DFT results

β-phase Si₃N₄(0001) covered by 6.0 OH and 6.0 NH per nm², reaction O-H* + MoCp2H2 → O-MoH2(C5H5)* + CpH (MoCp2H2 = bis(cyclopentadienyl)dihydridomolybdenum), in-plane cell area 1.50 nm² | HSE06-D3(BJ)//r²SCAN+rVV10 (remark: not checked against measurements; the slab has a lower form) | reaction energy (from the separated reactants to the adsorbed products): 0.06 eV | reaction energy (from the separated reactants to the separated products): 1.07 eV | desorption energy of the gaseous product: 1.01 eV
4H-SiC [P6₃mc, hexagonal], O_C center, C(h) site, total magnetization 0 μ_B (q = +2) and 1 μ_B (q = +1) | DD-r²SCAN (remark: such values missed their lab check) | emission width at 0 K (hole capture at charge +1): 0.39 eV
C vacancy near the interface of SiO2 on 4H-SiC(11-20), 0.8 Å into the 4H-SiC from interface 2, at a site bonded to 1 O + 3 Si | TASK (remark: one site in one model; the defect moves or rebonds away from this site; includes a wider rearrangement of the stack; the same calculation in HSE06 missed its lab check) | transition level above valence band of 4H-SiC (+2/0): 1.88 eV
polar orthorhombic (Pca21) Hf0.5Zr0.5O2 with Ga on 6.25% of the cation sites and compensating vacancies on 1.56% of the O sites, (001) film at -2% biaxial strain, one quasi-random Hf15Zr15Ga2O63 cell | DFT-r2SCAN (remark: not checked against measurements) | mean static permittivity (at fixed strain): 23.5 | static permittivity normal to the film (at fixed strain): 27.7 | mean optical permittivity: 4.83 | static permittivity along the long axis a (at fixed strain): 19.6 | static permittivity along b (at fixed strain): 23.3 | static permittivity along the polar axis c (at fixed strain): 27.7